Simulation summary

rhombohedral MnBiTe2I [R3m, No. 160] | r2SCAN+rVV10 | formation energy -0.5 eV per atom
rhombohedral AgSiP [R3m, No. 160] | r2SCAN+rVV10 | formation energy 0.0 eV per atom
cubic Tl4TbLi3 [Im-3m, No. 229] | DFT-r2SCAN | formation energy -0.3 eV per atom
orthorhombic Mg2SbN3 [Cmcm, No. 63] | r2SCAN+rVV10 | formation energy -0.5 eV per atom
hexagonal Mo2WTe6 [P-6m2, No. 187] | r2SCAN+D4 | formation energy -0.2 eV per atom
CaThAl4C4 [P-3m1] | DFT-r2SCAN | formation energy -0.4 eV per atom
half-Heusler BiPdZr | DFT-PBE | formation energy -0.4 eV per atom
tetragonal In2Li16S7 [I4/mmm, No. 139] | DFT-r2SCAN | formation energy -1.3 eV per atom